r²SCAN predicts that Cu at the fcc Al Σ5 (210)[001] symmetric tilt GB (on an Al site at a distance of 2.0 Å from the grain boundary plane, 1 solute atom per 0.89 nm² of boundary) (remark: this method missed its lab check) has a segregation energy from a substitutional site in bulk Al (negative if bound) of -0.03 eV.

r²SCAN gives Sn at the coincidence interface of Al(111) with Al2-terminated α-Al2O3(0001) (on the most open Al position, 1 solute per 0.83 nm², 3:1 surface-cell ratio, 30° in-plane rotation, Al$_{2}$O$_{3}$ under 2.8% and 2.8% strain) (remark: not checked against measurements; an idealized interface, with no sites tried inside the Al2O3; the interface's composition is only metastable) a segregation energy from a substitutional site in bulk Al (negative if bound) of -0.31 eV.